First-principles data

Q: What does HSE06 on r²SCAN geometries give for the metal with the most spin at interstitial H (charge 0; with a neutral H atom or a hole on O) in non-crystalline InGaZnO4 formed by cooling at 270 kelvin per picosecond (remark: a learned potential made the glass; the isotropic part lacks core polarization; such forms are almost never the stable ones; some sites aren't minima in HSE06; most sites ionize in HSE06)?
A: The isotropic ⁶⁷Zn hyperfine coupling (mean over 8 sites where that is Zn) is -34.0 MHz, the isotropic ⁶⁷Zn hyperfine coupling (lowest of 8 sites where that is Zn) is -69.0 MHz, the isotropic ⁶⁷Zn hyperfine coupling (highest of 8 sites where that is Zn) is 0.0 MHz and the scatter (1σ) of the isotropic ⁶⁷Zn hyperfine coupling (over 8 sites where that is Zn) is 26 MHz.

Q: What does LAK on r²SCAN geometries give for a Zn atom (neighbours O at 1.97, 2.03, 2.07, 2.13 and 2.14 Å; nearest metal Ga at 2.79 Å; 3.32 Å from the defect) at interstitial H (charge 0; as H on metal; nearest metals Zn at 1.8 Å, Zn at 2.4 Å, Ga at 2.7 Å, Ga at 2.8 Å and In at 3.3 Å) in amorphous In-Ga-Zn oxide (In:Ga:Zn = 1:3:6) (remark: a learned potential made the glass; the structure isn't a minimum in HSE06; the isotropic part lacks core polarization; this form is never the stable one in HSE06)?
A: The ⁶⁷Zn isotropic hyperfine parameter A_iso is -3.9 MHz, the ⁶⁷Zn hyperfine tensor eigenvalue closest to zero is -3.7 MHz, the ⁶⁷Zn hyperfine principal value (intermediate in magnitude) is -3.8 MHz and the ⁶⁷Zn HFC tensor principal value of greatest magnitude is -4.1 MHz.